Calculated properties

Ba3Rh2RuO9 in R3m / DFT (r2SCAN) / depth of the other spin channel's band edge below the valence band maximum: 0.13 eV / conduction band edge splitting ΔEc between spin channels: 0.64 eV
Y2FeNi9 in Cmmm / DFT (r2SCAN) / minimum iron–nickel bond distance d_min: 2.40 angstrom / NN Ni–Ni separation: 2.40 angstrom / minimum yttrium–nickel bond distance d_min: 2.79 angstrom
La4RuSn in C2/c / DFT (r2SCAN) / formation enthalpy: -0.5 eV atom⁻¹
Y3Bi2As in I4/mmm / r²SCAN+rVV10 / interband ε2 at 3 eV: 11 / interband ε2 at 5 eV: 11